Calculated properties

When BC2N (No. 17) is calculated with DFT-PBE, the hole effective mass (harmonic mean over directions) is 0.421 m_e. We ran r2SCAN+D3(BJ)-ATM on Li2In2SeS3 (No. 5) and found that its hole effective mass (harmonic mean over directions) is 0.614 m_e. We ran GFN1-xTB (tight binding) on TiSi6C7 (No. 160) (-1.5% biaxial strain parallel to (0001)) (remark: doubtful: the gap is so narrow that the bands may be inverted) and found that its hole effective mass (harmonic mean over directions) is 1.395 m_e. When BaMgC2O6 (R-3c) (at 12 GPa) is calculated with DFT-PBE, the hole effective mass (harmonic mean over directions) is 1.963 m_e. We ran revPBE on LaYAl2O6 (R32) (-0.5% biaxial strain in the (0001) plane) (remark: doubtful) and found that its hole effective mass (harmonic mean over directions) is 1.661 m_e. When α-NaS (+1.6% biaxial strain parallel to (0001)) is calculated with PBE+D3(BJ), the hole effective mass (harmonic mean over directions) is 1.082 m_e. We ran DFT-PBEsol on Rb2TaNbO6 (No. 25) (at a pressure of 20 GPa) (remark: doubtful) and found that its hole effective mass (harmonic mean over directions) is 1.309 m_e. We ran DFT (LDA) on SnGe7Se8 (No. 8) and found that its hole effective mass (harmonic mean over directions) is 0.340 m_e. We ran DFT-PBE on an atomically thin sheet of InSe and found that its hole effective mass (harmonic mean over directions) is 3.425 m_e. We ran DFT-PBEsol on Zn7S4Se3 (No. 160) and found that its hole effective mass (harmonic mean over directions) is 0.357 m_e. We ran DFT-r2SCAN on Pb2STe (No. 25) (+3% biaxial strain in (100), no Poisson relaxation) and found that its hole effective mass (harmonic mean over directions) is 0.175 m_e, its energy relative to the unstrained structure is 14.10 meV/atom and its average of the two in-plane principal stresses (tension taken as positive) is 2.199 GPa. We ran PBE+D3(BJ) on In3Ga4AlSe8 (No. 156) and found that its hole effective mass (harmonic mean over directions) is 0.206 m_e. We ran DFT-r2SCAN on Cu3TeS3Cl (No. 160) (+1% biaxial strain parallel to (11-20)) (remark: doubtful) and found that its hole effective mass (harmonic mean over directions) is 0.971 m_e. We ran PBE+D3(BJ) on In3GaTe2Se2 (P3m1) (remark: doubtful: the gap is so narrow that the bands may be inverted) and found that its hole effective mass (harmonic mean over directions) is 0.071 m_e. When Na2HOI (No. 62) is calculated with DFT-PBEsol (remark: doubtful), the hole effective mass (harmonic mean over directions) is 2.737 m_e. We ran TPSS on HfTiO4 (P-4m2) (at 3 GPa) (remark: doubtful) and found that its hole effective mass (harmonic mean over directions) is 1.187 m_e. When SrPbHfTiO6 (No. 25) (uniaxial ε_[100] = -3.6%, ε_⊥ = 0) is calculated with DFT-PBEsol, the hole effective mass (harmonic mean over directions) is 0.496 m_e and the axial stress under uniaxial loading (tensile positive) is -11.08 GPa. When SiC (No. 156) (+1.5% biaxial strain parallel to (10-10)) is calculated with DFT-PBE, the hole effective mass (harmonic mean over directions) is 0.583 m_e, the energy relative to the unstrained structure is 6.970 meV/atom and the average of the two in-plane principal stresses (tension taken as positive) is 7.608 GPa. When unstrained SiC (6H, P63mc) is measured, the hole mass is 1 m_e. We ran DFT (LDA) on Na2WO4 (Fd-3m) (-1.5% uniaxial strain along [111]) and found that its hole effective mass (harmonic mean over directions) is 4.118 m_e. We ran mBJ on KYHf2O6 (Amm2) and found that its hole effective mass (harmonic mean over directions) is 1.971 m_e. We ran DFT-PBEsol on anti-CdCl2-type Cs2O and found that its hole effective mass (harmonic mean over directions) is 2.314 m_e. We ran WC on TlSe-type KInS2 and found that its hole effective mass (harmonic mean over directions) is 0.971 m_e. We ran DFT (LDA) on AlGa3O6 (R3) (+1.5% biaxial strain in the (0001) plane) and found that its hole effective mass (harmonic mean over directions) is 1.562 m_e, its energy relative to the unstrained structure is 6.373 meV/atom and its average of the two in-plane principal stresses (tension taken as positive) is 7.232 GPa. We ran DFT-r2SCAN on double perovskite Cs2AgInF6 (Fm-3m) (remark: doubtful) and found that its hole effective mass (harmonic mean over directions) is 2.171 m_e.